With r2SCAN, we obtain for rhombohedral Mg2La3Sb3O14 (space group #166) (remark: has imaginary modes; without LO-TO splitting) a top optical phonon of 756 cm⁻¹.
With r²SCAN+rVV10, we obtain for tetragonal TiBa3S5 (space group #140) (remark: without LO-TO splitting) a top optical phonon of 471 cm⁻¹.
Calculations on tetragonal GaFe4 (space group #87) with r2SCAN (remark: has imaginary modes; without LO-TO splitting) yield a top optical phonon of 277 cm⁻¹.
Calculations on rhombohedral MoLa3O6 (space group #148) with r²SCAN+U (remark: without LO-TO splitting) yield a top optical phonon of 565 cm⁻¹.
Calculations on H-type lanthanum disilicate with r2SCAN (remark: without LO-TO splitting) yield a top optical phonon of 1012 cm⁻¹.
With r2SCAN, we obtain for hexagonal Ga3Ti2Zr3 (space group #193) (remark: without LO-TO splitting) a top optical phonon of 264 cm⁻¹.
With r2SCAN, we obtain for tetragonal SrBeO4H4 (space group #142) (remark: has imaginary modes; without LO-TO splitting) a top optical phonon of 3838 cm⁻¹.
Calculations on hexagonal RbMgCO3F (space group #189) with r2SCAN (remark: without LO-TO splitting) yield a top optical phonon of 1550 cm⁻¹.
Calculations on monoclinic Al2Ca3N4 (space group #15) with r2SCAN (remark: without LO-TO splitting) yield a top optical phonon of 761 cm⁻¹.
Calculations on chalcopyrite Ga2AsP with r2SCAN (remark: without LO-TO splitting) yield a top optical phonon of 369 cm⁻¹.
With r2SCAN, we obtain for LaAlO3 (space group I4/mcm) (remark: has imaginary modes; without LO-TO splitting) a top optical phonon of 769 cm⁻¹.
With r2SCAN, we obtain for monoclinic K3HoP2O8 (space group #11) (remark: without LO-TO splitting) a top optical phonon of 1112 cm⁻¹.